crystal, symmetry, system, theory, result
(010) PdPtInPb surface, Cmcm, slab: large, RPBE, adsorption energy of atomic hydrogen at the GGA-RPBE level -0.04 eV; adsorption energy of atomic sulfur at the GGA-RPBE level -0.54 eV; hydrogen adsorption energy minus sulfur adsorption energy calculated with the RPBE functional 0.50 eV
(001) PaTe₃ surface, P2₁/m, -, r2SCAN+rVV10, vacuum work function 5.06 eV